1. RuMo2Se4 (P-1): DFT (r2SCAN) formation energy -0.67 eV/atom
2. rhombohedral Ca2S6SrU (R3): r2SCAN+rVV10 formation energy -1.94 eV/atom
3. CaTaIr2 (P4/mmm): DFT (r2SCAN) interband ε2 (0.5 eV) 32, interband ε2 (0.75 eV) 30, interband ε2 (1 eV) 27, interband ε2 (1.25 eV) 27, interband ε2 (1.5 eV) 31, interband ε2 (2 eV) 15
4. orthorhombic BaCoPuS3 (Cmcm): hybrid DFT (HSE06) calculated least direct gap 0.49 eV
5. Nb12PdGa3 (Pmmm): DFT (r2SCAN) field gradient Vzz (Pd) 1.12 ×10²¹ V/m², field gradient's asymmetry (Pd) 0.31, quadrupole coupling size (Pd) 17.9 MHz, highest NQR line (Pd) 5.26 MHz
6. tetragonal As3La2MgNi4 (P-4m2): DFT (r2SCAN) volume 17.2 Å³/atom
7. monoclinic B5CdEuO10 (P21/c): DFT (r2SCAN) electrons per atom (filled shells, Eu 5d) 1.1, band centre from the valence band top (filled shells, Eu 5d) -3.03 eV, electrons per atom (filled shells, Eu 4f) 6.2, band centre from the valence band top (filled shells, Eu 4f) -0.92 eV, electrons per atom (filled shells, Cd 4d) 9.9, band centre from the valence band top (filled shells, Cd 4d) -5.93 eV
8. monoclinic Ca2Na3O6Pd (C2/m): DFT (r2SCAN) Curie temperature 116 K, mean field temperature 149 K, Curie Weiss temperature 149 K, magnon bandwidth 121 meV
9. C12H13CsO9 (P-1): r2SCAN+rVV10 mean electron effective mass 10.00 m_e
10. orthorhombic Ga3La2Ni5 (Ibam): DFT (r2SCAN) nearest neighbours (Ni–Ga) 2.39 Å, nearest neighbours (Ni–Ni) 2.41 Å, nearest neighbours (La–Ni) 3.05 Å
11. trigonal Cl6CoNiRb (P312): r2SCAN+U+rVV10 formation energy -1.15 eV/atom
12. monoclinic BiSb (P2/m): r2SCAN+rVV10 width of hyperbolic range 0.00 eV, mean interband ε2 from 800 to 2500 nm 60